Ag₅Hf (P4/mmm) by LDA → volume per atom 17 Å³/atom
Cd₂MgBeTe₂Se₂ (Cmm2) by PBEsol → volume per atom 27 Å³/atom
PtSn₂S₃Se₃ (P3m1), [0001] axis strained uniaxially by -2.4% by r2SCAN+D3(BJ) → mean ε_trans 0.245 %
SrCu2O4 (I41/a) by PBEsol → volume per atom 12 Å³/atom
Ga₂Ti₂La (I4/mmm) by WC → total magnetic moment per atom 0.3 μB per atom
VTa (P4/mmm), (3+3) SL by PET-OMAD-S (machine-learned potential) → volume per atom 15 Å³/atom
ordered In₀.₂Ga₀.₄Al₀.₄Sb (Imm2) by r2SCAN → directional harmonic mean hole mass ⟨1/m_h*⟩⁻¹ 0.126 mₑ, Hill-averaged shear modulus G_H 30.68 GPa, Young's modulus (Voigt–Reuss–Hill average) 76.87 GPa, polycrystalline Poisson's ratio ν (Hill average) 0.253, empirically predicted hardness H_V 4.633 GPa
ordered Ge₀.₅SiSn₀.₅C (P3m1) by LDA → lowest optical-branch frequency at the BZ center (negative for an imaginary mode) 98.25 cm-1
L12 PtFe₃ (Pm-3m), under biaxial strain of +2.4% in the (110) plane, other dimensions fixed by MACE-MPA-0 (machine-learned potential) → lowest optical-branch frequency at the BZ center (negative for an imaginary mode) 114.2 cm-1
Ge₃SeTe₂ (P3m1), -1.2% biaxial strain parallel to (0001) by PET-OMat-S (machine-learned potential) → lowest optical-branch frequency at the BZ center (negative for an imaginary mode) 51.30 cm-1
NbSnS₃Se (P3m1) by rVV10 → volume per atom 23 Å³/atom
Au3PSe4 (I-42m) by r2SCAN → volumetric mass density 7.934 g cm⁻³, average nearest-neighbor distance 2.404 angstrom, cell length a 5.861 angstrom, unit cell dimension c 11.43 angstrom, ⟨d_NN⟩ (Au site, 4-fold coordination) 2.603 angstrom
RuRhMoW (Pmmm) by HSE06 → K_0 326 GPa
ordered NaBeP₀.₅As₀.₅ (P-6m2) by N12 → lowest optical-branch frequency at the BZ center (negative for an imaginary mode) 83.85 cm-1, average high-frequency dielectric constant 7.824, direction-averaged n(0) 2.797
ordered Cs₀.₅K₁.₅Te (P-4m2) by PBEsol → K_0 13 GPa
Ru₂MnTa (P4/mmm) by r2SCAN → volume per atom 15 Å³/atom
IrPTe (Pca2₁) by PBEsol → K_0 172 GPa
Ru₃Zr₂Hf (P4/mmm), [001] axis strained uniaxially by -3% by HSE06 → lowest optical-branch frequency at the BZ center (negative for an imaginary mode) 85.97 cm-1
PtPd₂Cs₂Se₄ (Fmmm), +0.75% biaxial strain parallel to (010) by r2SCAN+D3(BJ) → volume per atom 29 Å³/atom
W₂YLaN₆ (Amm2) by PET-OMAD-S (machine-learned potential) → ΔH_f -1.0 eV per atom
AuLiSb₂ (C2/m) by PBEsol (remark: doubtful: it relaxed to a cell whose proportions differ from the given one's by over 8%) → polycrystalline shear wave velocity 1.604 km/s, Debye temperature (elastic) 191.7 K
VTaGe₂Si₂ (Amm2) by r2SCAN → ΔH_f -0.2 eV per atom
ZnPtTi (Cmcm) by SevenNet-l3i5 (machine-learned potential) → volume per atom 16 Å³/atom
FeMn4 (I4/m), on the lattice of FeNi4 by MEAM (force field) (remark: without LO-TO splitting) → highest phonon wavenumber at q = 0 (without LO–TO splitting) 248 cm-1